DFT results

[HSE06@PBE] hafnium(IV) silicate (space group F4̄3m, #216), ε = -3.6% along [111], all other strain components zero: calculated band gap = 6.42 eV; vs lab value: unstrained HfSiO4 (amorphous): band gap = 6.0 eV